| Formula | Case | Functional | Remark | Energy to release H to an interstitial site 5.0 Å into amorphous SiO2, Fermi level at mid-gap of amorphous InGaZnO4 [eV] |
|---|---|---|---|---|
| oxygen-vacancy–hydrogen complex near the amorphous SiO2/amorphous InGaZnO4 interface (model no. 2) | 0.4 Å into the amorphous SiO2 from interface 1 | r2SCAN | one site in one model; includes a wider rearrangement of the stack; the passivant doesn't stay bonded at the defect; binding against interstitial H probably comes from the glass's unlike sites, not an attraction; an unsure charge correction; its depth differs with its charge; not checked against measurements | 1.55 |